Simulation summary

Formula	Symmetry	Method	Result
HoAsSe	Pnma	r²SCAN	K<sub>0</sub> 82 GPa
CaPdIn<sub>2</sub>	Cmcm	r²SCAN	Fermi-level DOS projected onto Ca 3d orbitals (per eV per Ca atom) 0.28; Fermi-level DOS projected onto Pd 4d orbitals (per eV per Pd atom) 0.15; Fermi-level DOS projected onto In 5s orbitals (per eV per In atom) 0.059; Fermi-level DOS projected onto In 5p orbitals (per eV per In atom) 0.44
ordered Cs<sub>0.5</sub>Rb<sub>0.5</sub>ZnSb	P-3m1	r2SCAN+rVV10	Sb 5s orbital occupancy per atom 1.8; occupied Sb 5s band center relative to the valence band maximum -8.94 eV; Sb 5p orbital occupancy per atom 4.6; occupied Sb 5p band center relative to the valence band maximum -1.85 eV
hexagonal WSi2	P6222	r²SCAN	energy separation between the two highest valence bands 1.20 eV